{"compound": "aqueous [Mg(C2HO4)(H2O)4]⁺", "system": "octahedral, singlet, ligand bound by 2 carboxyl O, protonated at carboxyl O; ligand, in any protonation state: oxalate", "method": "B3LYP-D4/C-PCM with 12 explicit outer waters", "mean bond length from Mg to the ligand's carboxyl O [Å]": 2.118, "mean bond length from Mg to water [Å]": 2.078, "number of hydrogen bonds donated to the outer waters": 8, "number of hydrogen bonds accepted from the outer waters": 4}